Simulation summary

[DFT-r2SCAN] wurtzite aluminium nitride in #186, nearest-neighbor Zr_Al–O_N pair, defect charge -1, Cs point symmetry: ⟨d(O–Al)⟩ over 2 Al neighbors of the defect O = 1.778 angstrom, total magnetic moment (spin contribution) = 1 Bohr magnetons